Simulation summary

At the PBE0-D3(BJ)/SMD//B3LYP-D4 level, Si(OH)3–N(CH3)2 + H2O (aqueous Si–N cleavage assisted by H3PO4, SiCN cluster model) (3 further explicit waters, etchant at 1 mol/L, associative path) (remark: this method missed its lab check; in ωB97M-V/SMD it lies below a neighboring minimum, so is no barrier from that side) shows a Gibbs energy of the second transition state relative to the separated reactants (H transfer, 25 °C) of -16.8 kJ/mol. At the PBE0-D3(BJ)/SMD//B3LYP-D4 level, ethylenediamine-assisted hydrolysis of the Si–O bond in Si(OSiH3)2F-OSiH3 (SiO2 cluster model) in aqueous solution (3 further explicit waters, etchant at 1 mol/L, associative path) (remark: this method missed its lab check; in ωB97M-V/SMD it lies below a neighboring minimum, so is no barrier from that side) shows a Gibbs energy of the second transition state relative to the separated reactants (H transfer, 25 °C) of 6.7 kJ/mol. At the r2SCAN-D4/SMD//B3LYP-D4 level, Si–Si bond cleavage by HF in water at the (100)-like Si(OH)2-Si edge site of the H-terminated Si10 cage cluster (3 further explicit waters, etchant at 1 mol/L, associative path) (remark: this method missed its lab check; the vibrations don't confirm a saddle) shows a Gibbs energy of the second transition state relative to the separated reactants (Si-Si breaks, 25 °C) of 54.6 kJ/mol. According to r2SCAN-D4/SMD//B3LYP-D4, the aqueous cleavage of the Si-N bond of Si(OH)2-NH in the ring Si(OH)2NH(SiH2NH)3 (a cluster model of silicon nitride) by OH⁻ (3 further explicit waters, etchant at 1 mol/L, associative path) (remark: this method missed its lab check; in ωB97M-V/SMD it lies below a neighboring minimum, so is no barrier from that side) has a Gibbs energy of the second transition state relative to the separated reactants (H transfer, 25 °C) of 44.0 kJ/mol and a Gibbs energy of the third transition state relative to the separated reactants (Si-N breaks and 2 H transfers, 25 °C) of 45.4 kJ/mol. At the r2SCAN-D4/SMD//B3LYP-D4 level, the aqueous cleavage of the Si-O bond of Si(CH=CH2)(OH)2-OSiH3 (a cluster model of a low-k film or a silane's monolayer) by HF (3 further explicit waters, etchant at 1 mol/L, associative path) (remark: this method missed its lab check; in ωB97M-V/SMD it lies below a neighboring minimum, so is no barrier from that side) shows a Gibbs energy of the second transition state relative to the separated reactants (H transfer, 25 °C) of 37.6 kJ/mol and a Gibbs energy of the third transition state relative to the separated reactants (Si-O breaks, 25 °C) of 38.7 kJ/mol. At the PBE0-D3(BJ)/SMD//B3LYP-D4 level, HF2⁻ attack with Si–N bond breaking at the Si(NH2)2-NH site of a Si(NH2)2NH(SiH2NH) ring cluster representing silicon nitride in aqueous medium (3 further explicit waters, etchant at 1 mol/L, associative path) (remark: this method missed its lab check; in ωB97M-V/SMD it lies below a neighboring minimum, so is no barrier from that side) shows a Gibbs energy of the second transition state relative to the separated reactants (Si-N breaks, 25 °C) of -40.4 kJ/mol. According to ωB97M-V/SMD//B3LYP-D4, the cleavage of the Hf–O bond by H2SO4 in water for the Hf(OH)3-OHf(OH)3 cluster model of HfO2 (3 further explicit waters, etchant at 1 mol/L, its parts already together, a path on which the metal first binds the new group) (remark: this method missed its lab check; in ωB97M-V/SMD it lies below a neighboring minimum, so is no barrier from that side; includes the metal's uptake of water; the metal may hold too few waters; forms with a further bridge, which can be much lower, were left out) has a Gibbs energy of the second transition state relative to the separated reactants (H transfer, 25 °C) of -144.9 kJ/mol. At the ωB97M-V/SMD//B3LYP-D4 level, the cleavage of the Y–O bond by HF in water for the YF2(H2O)-OY(OH)2(H2O) cluster model of Y2O3 (3 further explicit waters, etchant at 1 mol/L, a path on which the metal first binds the new group) (remark: this method missed its lab check; in ωB97M-V/SMD it lies below a neighboring minimum, so is no barrier from that side; includes the metal's uptake of water; the metal may hold too few waters; forms with a further bridge, which can be much lower, were left out) shows a Gibbs energy of the second transition state relative to the separated reactants (2 H transfers, 25 °C) of -86.2 kJ/mol. At the ωB97M-V/SMD//B3LYP-D4 level, Si nitride Si-N scission by HF (Si(NH2)3-NHSiF3 cluster, aqueous phase) (3 further explicit waters, etchant at 1 mol/L, associative path) (remark: this method missed its lab check; in ωB97M-V/SMD it lies below a neighboring minimum, so is no barrier from that side) shows a Gibbs energy of the second transition state relative to the separated reactants (2 H transfers, 25 °C) of -14.7 kJ/mol. According to r2SCAN-D4/SMD//B3LYP-D4, the GeH2(OH)-TeGeH3 + H2O2 reaction in water (Ge–Te bond oxidation, cluster model of GeTe) (3 further explicit waters, etchant at 1 mol/L, multistep oxidation) (remark: this method missed its lab check; in ωB97M-V/SMD it lies below a neighboring minimum, so is no barrier from that side) has a Gibbs energy of the second transition state relative to the separated reactants (2 H transfers, 25 °C) of -135.7 kJ/mol. According to LC-ωPBE-D3(BJ)/SMD//B3LYP-D4, the aqueous cleavage of the Ge-O bond of GeH3-OH by H2O2 (keeping its O-O bond) (3 further explicit waters, etchant at 1 mol/L, associative path) (remark: this method missed its lab check; no saddle was found, so a constrained structure stands in for it) has a Gibbs energy of the second transition state relative to the separated reactants (Ge-O breaks, 25 °C) of 33.8 kJ/mol. According to r2SCAN-D4/SMD//B3LYP-D4, the NH3-mediated hydrolysis of the Si–Cl bond on halogen-etched silicon in aqueous media (cluster model: Si(SiH3)3–Cl) (3 further explicit waters, etchant at 1 mol/L, associative path) (remark: this method missed its lab check; in ωB97M-V/SMD it lies below a neighboring minimum, so is no barrier from that side) has a Gibbs energy of the second transition state relative to the separated reactants (Si-Cl breaks and 2 H transfers, 25 °C) of 8.3 kJ/mol.